First-principles data

With r2SCAN+rVV10, we obtain for Ti2ZrMoSe6S2 (C2) a density of states within about 0.4 eV of the Fermi energy of 0.307 states/eV per atom, a spin polarisation near the Fermi level of 57.49 %, a max. atomic spin moment m_s of 1.491 Bohr magnetons and a ΔE_mix vs. C2/m Ti2ZrMoSe8 and C2/m Ti2ZrMoS8 of 1.418 meV per atom.
With vdW-DF3-opt1, we obtain for Li_Ag in AgSc3Mg2 (P4/mmm) (with 11.1% lithium) a density of states within about 0.4 eV of the Fermi energy of 1.122 states/eV per atom.
Calculations on mitrofanovite Pt3Te4 with r2SCAN+D3(BJ) yield a density of states within about 0.4 eV of the Fermi energy of 0.311 states/eV per atom.
With DFT-LDA, we obtain for neutral v_Ca in GaCa4Sb (P4/mmm) (simulation box of 24 atoms) a density of states within about 0.4 eV of the Fermi energy of 0.591 states/eV per atom.
With r2SCAN meta-GGA, we obtain for V substituting for Cr in Ti2CrCN2 (I4mm) (11.1% V) (remark: not the ground state; doubtful) a density of states within about 0.4 eV of the Fermi energy of 0.265 states/eV per atom, a spin polarisation near the Fermi level of -16.39 %, a total magnetic moment per cell of 17.19 Bohr magnetons and a max. atomic spin moment m_s of 2.370 Bohr magnetons.
Calculations on Zn4AgAu5 (P4/mmm) with r2SCAN meta-GGA yield a density of states within about 0.4 eV of the Fermi energy of 0.232 states/eV per atom.
Calculations on neutral v_Co (next to 4 Co, 4 Cu and 4 Ru) in Cu2Co3Ru (Amm2) (simulation box of 36 atoms) with DFT (PBEsol) yield a density of states within about 0.4 eV of the Fermi energy of 1.082 states/eV per atom, a spin polarisation near the Fermi level of -24.66 %, a total magnetic moment per cell of 24.29 Bohr magnetons and a max. atomic spin moment m_s of 1.593 Bohr magnetons.
With MS2, we obtain for GaFe6Ge (P-6m2) a density of states within about 0.4 eV of the Fermi energy of 0.628 states/eV per atom, a spin polarisation near the Fermi level of -19.76 % and a max. atomic spin moment m_s of 2.342 Bohr magnetons.
Calculations on neutral v_C (5-fold site) in Hf6C5 (R-3m) (simulation box of 33 atoms) with DFT (PBEsol) yield a density of states within about 0.4 eV of the Fermi energy of 0.383 states/eV per atom.
Calculations on O3-NaTiS2 (R-3m) with TASK yield a density of states within about 0.4 eV of the Fermi energy of 0.576 states/eV per atom.
Calculations on neutral Mn_Fe (site 2 of 5) in PdPt2Fe8Mn (Pm) (simulation box of 24 atoms) with DFT (PBEsol) (remark: not the ground state; doubtful: the cells may differ in a second way, such as a distortion that only some of them made, so their differences needn't come from the stated change) yield a density of states within about 0.4 eV of the Fermi energy of 1.231 states/eV per atom, a spin polarisation near the Fermi level of -15.82 % and a total magnetic moment per cell of 50.11 Bohr magnetons.
With BLYP, we obtain for a neutral Sn-on-Sc antisite in YScSn (P4/nmm) (24-atom cell) a density of states within about 0.4 eV of the Fermi energy of 1.064 states/eV per atom.